hydroxyl-terminated wurtzite ZnO(0001) with bridging OH at a surface density of 5.6 nm⁻², surface Zn atom (bonded to 3 O, and to Cl of the adsorbate; 1.4 Å below the adsorbate-free surface's top heavy atom; Zn-O 1.95 to 1.97 Å, Zn-adsorbate Cl 2.44 Å) beside intact adsorbed HfCl4, surface coverage 0.92 nm⁻² / HSE06 ΔSCF on r²SCAN+rVV10 geometries (remark: its lab check passed, but had no case like this; the slab has an unscreened polarization field; the slab's own field lowers the top's lines by roughly 0.2 eV against the substrate's; a bond of the surface opens) / core-level Zn 2p3/2 binding-energy shift (relative to the substrate's own line) 0.84 eV